DFT results

DFT (r2SCAN) gives orthorhombic LaLuAg₂Au₂ (Imm2) an E_form of -0.5 eV atom⁻¹.
r²SCAN+rVV10 gives triclinic ZnMnSbF₇ (P1) an E_form of -2.6 eV atom⁻¹.
DFT (r2SCAN) gives rhombohedral La₂Cu₁₁Zn₆ (R3̄m) an E_form of -0.2 eV atom⁻¹.
DFT (r2SCAN) predicts that olivine-type CaMnSiO₄ has an E_form of -2.9 eV atom⁻¹.
DFT (r2SCAN) gives tetragonal TiCrH₄ (I4₁/amd) an E_form of -0.3 eV atom⁻¹.
r²SCAN+rVV10 gives orthorhombic TaI₂Cl₂ (Immm) an E_form of -1.0 eV atom⁻¹.
DFT (r2SCAN) predicts that tetragonal Nb₄VSi₃ (I4/mcm) has an E_form of -0.7 eV atom⁻¹.
vdW-DF3-opt2 predicts that orthorhombic InOBr (Pmmn) has an E_form of -1.3 eV atom⁻¹.
DFT (r2SCAN) gives hexagonal YMn₆Ge₆ (P6/mmm) an E_form of -0.3 eV atom⁻¹.
DFT-PBE gives cubic Mg₃Ag₄Sn₅ (P4̄3m) an E_form of -0.1 eV atom⁻¹.
DFT (r2SCAN) predicts that Sr3Lu2O2F8 (C2/m) has an E_form of -4.2 eV atom⁻¹.
DFT (r2SCAN) predicts that cubic CeMgF₆ (Fm3̄m) has an E_form of -3.9 eV atom⁻¹.